[PBE] C6 Hf1 Mo3 W2 [P3m1, trigonal]: N(E) within ~0.4 eV of EF = 0.348 states/eV per atom
[r2SCAN+D4] As1 B2 N1 [Pm, monoclinic], shear strain of +3% between the [001] and [010] directions: calculated E_gap = 0.00 eV
[PBE] MnRhLi2 [Fm-3m], at 3 GPa: N(E) within ~0.2 eV of EF = 0.316 states/eV per atom, mean carrier speed at the Fermi energy = 5.407 10⁵ m/s, spin polarization near EF = -13.40 %, maximum spin magnetic moment on a single atom = 3.916 Bohr magnetons
[PBE] Ag1 Br1 Cl3 Li3 [I4mm, tetragonal], under uniaxial strain of -2% in the [110] direction: V/N = 20.3 Å³/atom
[r2SCAN] HgZn3Te4 [P3m1], +3% biaxial strain in the (11-20) plane: (11-20) out-of-plane strain = -2.116 %
[PBEsol] Cu2 Nb1 Ti1 [Pmm2, orthorhombic], pressure: 8 GPa: calculated E_gap = 0.00 eV
[PBE] Se1 Sn2 Te1 [R-3m, rhombohedral]: V/N = 30.2 Å³/atom
[r2SCAN] Co1 Cs1 F5 Mn1 [Imma, orthorhombic]: maximum spin magnetic moment on a single atom = 4.590 Bohr magnetons